Simulation summary

Ga2TeSe2 (Cc) by r2SCAN and r2SCAN+rVV10 (remark: signs depend on the cell's orientation) -> ionic contribution to the Pockels coefficient r$_{33}$ 1.44 pm/V, ionic contribution to the Pockels coefficient r$_{13}$ -2.16 pm/V, ionic contribution to the Pockels coefficient r$_{11}$ 1.77 pm/V, ionic contribution to the Pockels coefficient r$_{51}$ -0.43 pm/V, ionic contribution to the Pockels coefficient r$_{42}$ -0.26 pm/V, ionic contribution to the Pockels coefficient r$_{23}$ 0.04 pm/V